First-principles data

Compound & Case & Functional & Remark & Result \\
\hline
amorphous InGaZnO$_{4}$ quenched at 3 K/ps & Zn atom (bonded to 4 O at 1.97 to 1.99 Å), pristine structure from quench run 2 & r²SCAN with semicore states & such values missed their lab check; a learned potential made the glass & ⁶⁷Zn quadrupolar coupling constant C_Q -6.8 MHz \\
amorphous oxide with a metal composition of In:Ga:Zn = 5:1:6 & Zn atom (bonded to 4 O; 3.50 Å from the defect) at an O vacancy holding two H (charge 0; as two H on metals; the missing O was bonded to 2 In and 1 Ga; nearest metals Ga at 1.8 Å, In at 2.1 Å, Zn at 3.0 Å, In at 3.2 Å and Zn at 3.4 Å) & LAK on r²SCAN geometries & such values missed their lab check; a learned potential made the glass; includes a lasting rearrangement of the glass & ⁶⁷Zn quadrupolar coupling constant C_Q -20.1 MHz \\
amorphous gallium-zinc oxide (1:5 Ga:Zn) & Zn atom (bonded to 3 O; to 4 O without the defect; 3.90 Å from the defect) at an O vacancy holding two H (charge 0; as two H on metals; the missing O was bonded to 2 Ga and 1 Zn; nearest metals Ga at 1.7 Å, Zn at 1.9 Å, Ga at 2.9 Å, Zn at 3.4 Å and Zn at 3.6 Å) & r2SCAN & such values missed their lab check; a learned potential made the glass; includes a lasting rearrangement of the glass & ⁶⁷Zn quadrupolar coupling constant C_Q 47.2 MHz; quadrupole asymmetry parameter η 0.67 \\
amorphous oxide with a metal composition of In:Ga:Zn = 1:1:2 & Zn atom (bonded to 4 O at 1.90 to 2.07 Å), pristine structure from quench run 2 & r²SCAN with semicore states & such values missed their lab check; a learned potential made the glass & ⁶⁷Zn quadrupolar coupling constant C_Q -20.9 MHz \\
amorphous indium-zinc oxide (1:5 In:Zn) & Zn atom (with a share of the trapped electrons; neighbours O at 1.97, 1.99 and 2.00 Å; nearest metal Zn at 2.61 Å; 2.11 Å from the defect) at an O vacancy (charge 0; the missing O was bonded to 4 Zn; nearest metals Zn at 1.4 Å, Zn at 1.7 Å, Zn at 2.1 Å, Zn at 2.5 Å and Zn at 3.6 Å) & LAK on r²SCAN geometries & such values missed their lab check; a learned potential made the glass & ⁶⁷Zn quadrupolar coupling constant C_Q 9.7 MHz; quadrupole asymmetry parameter η 0.54 \\
amorphous oxide with a metal composition of In:Ga:Zn = 4:2:3 & Zn atom (bonded to 4 O at 1.88 to 2.15 Å), pristine structure from quench run 5 & LAK on r²SCAN geometries & such values missed their lab check; a learned potential made the glass & ⁶⁷Zn quadrupolar coupling constant C_Q -29.5 MHz \\
amorphous oxide with a metal composition of In:Ga:Zn = 1:4:1 & Zn atom (bonded to 4 O; to 5 O without the defect; 2.92 Å from the defect) at interstitial H (charge -1; as a hydroxyl; nearest metals Ga at 2.6 Å, In at 2.7 Å, In at 2.8 Å, In at 2.9 Å and Zn at 2.9 Å) & LAK on r²SCAN geometries & such values missed their lab check; a learned potential made the glass; metals trap two of the electrons, and in HSE06 such forms are almost never as stable as charge +1; includes a lasting rearrangement of the glass & ⁶⁷Zn quadrupolar coupling constant C_Q 21.6 MHz \\
amorphous oxide with a metal composition of In:Ga:Zn = 1:1:4 & Zn atom (bonded to 3 O at 1.87 to 2.00 Å), pristine structure from quench run 1 & r²SCAN with semicore states & such values missed their lab check; a learned potential made the glass & ⁶⁷Zn quadrupolar coupling constant C_Q 49.0 MHz \\